DFT results

formula	symmetry	functional	remark	electron-phonon coupling constant λ	electronic mean free path at room temperature [nm]
PtCu3	Pm-3m	PBEsol	doubtful	0.127	28.56